Computed values

When B1 silver bromide is calculated with LAK, the TO phonon at Γ is 74.4 cm⁻¹. Experiment gives it a zone-centre TO phonon of 79.6 cm⁻¹ (table mostly at 300 K).
We ran BLYP on rhombohedral tetracesium lead hexabromide (remark: the highest polar mode's) and found that its TO phonon at Γ is 89.8 cm⁻¹.
We ran r²SCANh on rock-salt strontium sulfide and found that its TO phonon at Γ is 186 cm⁻¹. In experiments on it, the zone-centre TO phonon is 185 cm⁻¹.
We ran B3LYP on corundum-type Mg4Ta2O9 (remark: the highest polar mode's) and found that its TO phonon at Γ is 761 cm⁻¹.
We ran PBE+D3 on cubic SrTiO3 (space group Pm-3m) (remark: the highest polar mode's) and found that its TO phonon at Γ is 529 cm⁻¹.
When β-manganese sulfide is calculated with DFT-PBE, the TO phonon at Γ is 284 cm⁻¹.
When B2 thallium bromide is calculated with PET-OMat, harmonic, on a structure that the potential relaxed and DFT didn't (remark: too near zero to be told from an imaginary frequency), the TO phonon at Γ is 14.8 cm⁻¹. Experimentally, it has a zone-centre TO phonon of 43 cm⁻¹ (table mostly at 300 K).
When gamma-CuI (space group F-43m) is calculated with DFT-PBE, the TO phonon at Γ is 122 cm⁻¹. Experiment gives it a zone-centre TO phonon of 16.5 meV.
When ilmenite-type cobalt titanate is calculated with revPBE+D3 (remark: D3 may have made this false; the highest polar mode's), the TO phonon at Γ is 639 cm⁻¹.
We ran DFT-HSE06 on zinc-blende GaAs (space group F-43m) and found that its TO phonon at Γ is 268 cm⁻¹. In the lab, GaAs (F-43m) shows a zone-centre TO phonon of 271 cm⁻¹ (table mostly at 300 K).
We ran rev-vdW-DF2 on zinc-blende InSb (space group F-43m) and found that its TO phonon at Γ is 168 cm⁻¹. When it is measured, the zone-centre TO phonon is 179 cm⁻¹ (cubic).
We ran B3LYP on rock-salt rubidium chloride (space group Fm-3m, no. 225) and found that its TO phonon at Γ is 102 cm⁻¹. When RbCl (Fm-3m) is measured, the zone-centre TO phonon is 124 cm⁻¹ (NaCl structure, 80 K, inelastic neutron scattering).
We ran PBE+D3 on scheelite-type strontium molybdate (remark: the highest polar mode's) and found that its TO phonon at Γ is 793 cm⁻¹.
We ran optB86b-vdW on cubic cadmium oxide (space group Fm-3m, no. 225) and found that its TO phonon at Γ is 254 cm⁻¹. When it is measured, the zone-centre TO phonon is 270 cm⁻¹ (cubic).
When Cs2AgBiBr6 (space group Fm-3m) is calculated with revPBE (remark: the highest polar mode's), the TO phonon at Γ is 113 cm⁻¹.
When altaite (lead telluride) is calculated with r²SCAN+D4, the TO phonon at Γ is 27.1 cm⁻¹. In experiments on it, the zone-centre TO phonon is 32 cm⁻¹.
We ran rVV10 on InTe (space group Fm-3m) and found that its TO phonon at Γ is 75.4 cm⁻¹.
When rock-salt lithium bromide is calculated with r²SCAN+D4, the TO phonon at Γ is 167 cm⁻¹. In the lab, it shows a zone-centre TO phonon of 170.9 cm⁻¹ (300 K).
When zinc-blende AlP (space group F-43m) is calculated with PET-MAD, harmonic, on a structure that the potential relaxed and DFT didn't, the TO phonon at Γ is 433 cm⁻¹. In experiments on it, the zone-centre TO phonon is 54.6 meV (300 K).
When zinc-blende copper(I) chloride is calculated with PBE0, the TO phonon at Γ is 147 cm⁻¹. Experimentally, CuCl (F-43m) has a zone-centre TO phonon of 156 cm⁻¹.
When wurtzite aluminum nitride (space group P63mc, no. 186) is calculated with HSEsol (remark: the highest polar mode's), the TO phonon at Γ is 688 cm⁻¹. When it is measured, the zone-centre TO phonon is 667 cm⁻¹ (wurtzite, E1, whisker, Raman scattering).
When diamond-cubic Ge (space group Fd-3m) is calculated with PET-OMAD, harmonic, on a structure that the potential relaxed and DFT didn't, the TO phonon at Γ is 284 cm⁻¹ and the LO phonon at Γ is 284 cm⁻¹. When it is measured, the zone-centre TO phonon is 37.3 meV and the zone-centre LO phonon is 300 cm⁻¹ (298 K, Raman).
When rhombohedral rubidium chlorate (space group R3m, no. 160) is calculated with r²SCAN+D4 (remark: the highest polar mode's), the TO phonon at Γ is 946 cm⁻¹.
We ran DFT-r2SCAN on tetragonal bismuth oxychloride (space group P4/nmm, no. 129) (remark: the highest polar mode's) and found that its TO phonon at Γ is 487 cm⁻¹.